DFT results

r2SCAN run on In5AlP2As4 [Pm], biaxial ε_∥ = -0.8%, (001) plane finished: theoretical electronic band gap = 0.47 eV
SevenNet-0 (machine-learned potential) run on Sr5Zr3Si8 [C2] finished: K_0 = 55 GPa
PBE run on Lu2ScAlO6 [I4/m], P = 8 GPa finished: CBM effective mass = 0.87 m_0
PBEsol run on Ta2O5 (tantalum pentoxide) [Pbam], +1.12% [010]/[100] shear strain finished: average nearest-neighbour interatomic distance = 1.864 Å, shortest center-to-vertex distance in the O coordination polyhedron = 1.819 Å, d_max from O to its first coordination shell = 2.043 Å
PET-OMat-S (machine-learned potential) run on Th5Sn3 [P63/mcm] finished: arithmetic mean of the Voigt and Reuss shear moduli = 31.60 GPa, E_Hill = 82.30 GPa, elastic stiffness coefficient c11 = 122.3 GPa, elastic stiffness coefficient c12 = 74.22 GPa, elastic stiffness coefficient c13 = 28.52 GPa, elastic stiffness coefficient c33 = 123.4 GPa
r2SCAN+D4 run on Se (selenium) [Pm-3m] finished: theoretical electronic band gap = 0.00 eV; vs experiment: Se (P3121): band gap = 1.8 eV (0 K)
PBEsol run on lonsdaleite (carbon) [P63/mmc] (remark: without LO-TO splitting) finished: ω_max(Γ) = 1310 1/cm; vs experiment: C (diamond, Fd-3m): highest zone-centre phonon = 1332 cm⁻¹ (single crystal, T2g, Raman)
LDA run on ordered Li3OCl0.5Br0.5 [P4/mmm], biaxial ε_∥ = +2%, (001) plane finished: energy difference ΔE with respect to the unstrained lattice = 3.292 meV/atom, average in-plane stress (tensile positive) = 2.260 GPa
PBE run on SnPb2S3 [Immm] finished: lowest ω_opt(Γ) (< 0 if imaginary) = -75.79 1/cm
PBE run on TaCo2Al [P4/mmm] (remark: doubtful: it includes the strain energy of another functional's geometry) finished: formation energy per atom = -0.32 eV/atom
HSE06@PBE run on Ge3SO6 [Cmcm], P = 2 GPa finished: theoretical electronic band gap = 3.85 eV
PBEsol run on hawleyite (cadmium sulfide), P = 2 GPa (remark: doubtful) finished: average high-frequency dielectric constant = 6.512, directionally averaged long-wavelength refractive index = 2.552; vs experiment: CdS (hawleyite, F-43m) at ambient pressure: refractive index = 2.5 (at 589 nm); CdS (zincblende, F-43m) at ambient pressure: electronic permittivity = 5.27